DFT results

- B in an interstitial site of the (103) symmetric tilt grain boundary about [010] in C11b MoSi₂, 0.99 nm² per solute atom: RPBE (remark: not checked against measurements) lowest segregation energy relative to an interstitial site in bulk MoSi₂ (negative = favored) -0.65 eV